Computed values

rev-vdW-DF2 with HSE06 band edges run on ζ-Nb2O5, vanadium substituting for Nb, Δμ_i = 0 for all elements, relative to the elemental phases (remark: not checked against measurements) finished: formation energy with the Fermi level at midgap = 1.68 eV, equilibrium charge state for a mid-gap Fermi level = 0.00 e